Calculated properties

Mo in Im-3m, Sc on Mo's site at the 1/2⟨111⟩ 71° mixed dislocation, Burgers vector 1/2⟨111⟩, line along ⟨111⟩, glide plane (110), one defect per 8.1 Å of line
functional: GGA-PBEsol
nearest-neighbor distance of Sc in the bulk: 2.76 Å
Löwdin atomic charge on Sc (bulk): 0.14 e

amorphous Si₃N₄ with one added Sc atom, charge 0, mean over cells' lowest sites
functional: r²SCAN
remark: this method missed its lab check; a learned potential made the glass; the guest binds to a flaw of the glass in some cells; charge or spin leaves the guest in some cells
NN distance around Sc: 2.11 Å

amorphous Al₂O₃ with one added Sc atom, charge 0, mean over cells' lowest sites
functional: r²SCAN
remark: this method missed its lab check; a learned potential made the glass; charge or spin leaves the guest in some cells
NN distance around Sc: 2.04 Å

Ru in P63/mmc, Sc on Ru's site at the basal ⟨a⟩ edge dislocation, Burgers vector 1/3⟨11-20⟩, line along ⟨1-100⟩, glide plane (0001), one defect per 9.3 Å of line
functional: GGA-PBEsol
nearest-neighbor distance of Sc in the bulk: 2.69 Å
Löwdin atomic charge on Sc (bulk): 0.22 e

W (wolfram) in Im-3m, W-site Sc impurity at the edge dislocation (b = 1/2⟨111⟩), Burgers vector 1/2⟨111⟩, line along ⟨112⟩, glide plane (110), one defect per 7.7 Å of line
functional: GGA-PBEsol
nearest-neighbor distance of Sc in the bulk: 2.77 Å
Löwdin atomic charge on Sc (bulk): 0.16 e